First-principles data

* Ga₆InP₃As₄ (P1), P_As⁰ center (site 4 of 4), 28-atom cell, chemical potentials of the pure elements: DFT-HSE06 (remark: doubtful: it includes the strain energy of another functional's geometry) formation energy -0.05 eV
* BaSiTe₃ (P1̄), (100) facet, t_film = 16.9 Å: DFT-HSE06 calculated band gap 1.83 eV
* Ni₄GeSi₃ (Pmn2₁), (010) facet, t_film = 10.4 Å: DFT-HSE06 (remark: doubtful: it includes the strain energy of another functional's geometry) surface energy 2.34 J/m²
* AuSn4Sb2 (C2/m), (110) surface, 7.9 Å film: DFT-r2SCAN work function 4.59 eV
* magnesium zirconium nitride (MgZr₂N) (R3m), (112̄0) facet, t_film = 4.9 Å: r2SCAN+rVV10 work function 3.40 eV
* hafnium manganese arsenide (HfMn₄As₂) (P4₂/mnm): mBEEF (remark: doubtful) magnetic moment 0.89 μB per atom
* intermetallic Pd₅Au₂Cu (Pbam), V_Pd⁰ center (site 1 of 3), 32-atom cell, chemical potentials of the pure elements: PET-OMAD-S (machine-learned potential) formation energy 1.35 eV
* Ir₃Na₃Cs₆OCl₁₇ (P1): DFT-HSE06 lattice constant a 9.689 Å, lattice constant b 9.903 Å, lattice constant c 10.13 Å
* lanthanum silver iridium germanide (La₂AgIr₃Ge₄) (C222), Laᵢ⁰ center, simulation box of 30 atoms: DFT-r2SCAN density of states within about 0.4 eV of the Fermi level 0.516 states/eV per atom
* intermetallic Ba₂SnBi₂ (P4/mbm), V_Sn⁰ center, 30-atom cell, chemical potentials of the pure elements: r2SCAN+SOC (remark: doubtful: it includes the strain energy of another functional's geometry) formation energy 0.18 eV
* c-Hf₃N₄, Ti_Hf center, 1 out of 12: DFT-r2SCAN (remark: doubtful) substitution energy 0.95 eV
* zirconium tin selenide (ZrSnSe₄), V_Se⁰ center (site 2 of 3) in a sheet, 36-atom cell, chemical potentials of the pure elements: TM (remark: doubtful: it includes the strain energy of another functional's geometry) formation energy 2.36 eV
* intermetallic LiSrBi (P4/nmm), (100) facet, t_film = 12.0 Å: DFT-HSE06 electron affinity 2.97 eV
* SrSnS2F (P4/nmm): DFT-r2SCAN volume 21.5 Å³ per atom
* intermetallic MnAl₁₂ (Im3̄), W_Mn center, 1 out of 4: r2SCAN-L density of states within about 0.4 eV of the Fermi level 0.306 states/eV per atom
* La₈Ge₅Sn (I4̄), As_Ge center (site 1 of 2), 1 out of 10: DFT-r2SCAN substitution energy -1.38 eV
* vanadium molybdenum boride (V₃MoB₄) (Pm): SevenNet-0 (machine-learned potential) formation energy -0.78 eV per atom
* intermetallic Pt₉AlSn₂ (P4/mmm), Zn_Pt center (site 3 of 4), 1 out of 36: MACE-MPA-0 (machine-learned potential) substitution energy 0.16 eV
* intermetallic Ba₄CaZn, slab cut parallel to the (101) plane, ≈8-Å-thick layer, indices in the ordered crystal's lattice basis: v2-sregTM calculated band gap 0.00 eV
* PtSbAs (P2₁/c): SevenNet-l3i5 (machine-learned potential) lowest optical phonon at the zone centre (negative if imaginary) 52.67 cm⁻¹
* Pt2Te (C2/m), Pd substituting for Pt (8-fold site), 1 in 24: r2SCAN+rVV10+SOC density of states within about 0.4 eV of the Fermi level 0.447 states/eV per atom
* palladium zinc boride (Pd₆Zn₂B), slab cut parallel to the (111) plane, ca. 9 Å thick, in the ordered crystal's own setting, outermost Pd sites occupied by Pt: DFT-HSE06 calculated band gap 0.00 eV
* intermetallic AuHf (P4/nmm): DFT (LDA) (remark: doubtful: it includes the strain energy of another functional's geometry) formation energy -0.59 eV per atom
* intermetallic V₁₁Mo (Immm), (001) facet, t_film = 12.6 Å: SevenNet-l3i5 (machine-learned potential) surface energy 2.50 J/m²
* barium ytterbium nickel oxide (BaYb₂NiO₅) (Immm): DFT-HSE06 magnetic moment 0.44 μB per atom
* Ba2MgRuO6 (Fm-3m), Sn substituting for Mg, 1 in 4: PBEsol+DMFT (remark: not the ground state) largest lasting moment of a d shell in the paramagnet 1.869 μB, largest instantaneous moment of a d shell 2.343 μB
* ZnAg4 (Immm): vdW-DF3-opt1 density of states within about 0.4 eV of the Fermi level 0.277 states/eV per atom
* Cs2Zn3S4 (Ibam), neutral Cs vacancy, 36-atom cell, from the pure elements: r2SCAN+D4 (remark: doubtful: it includes the strain energy of another functional's geometry) formation energy 3.86 eV
* intermetallic MgScPt (Pnma): DFT (LDA) (remark: doubtful: it includes the strain energy of another functional's geometry) formation energy -0.89 eV per atom
* intermetallic TiFeIrIn (F4̄3m): DFT-PBEsol density of states within about 0.4 eV of the Fermi level 0.464 states/eV per atom
* indium aluminum arsenide (In₅AlAs₆) (P31m), (101̄0) facet, t_film = 19.1 Å: DFT-r2SCAN calculated band gap 0.96 eV
* SnWSe4 (P2/m): LDA+SOC density of states within about 0.4 eV of the Fermi level 0.476 states/eV per atom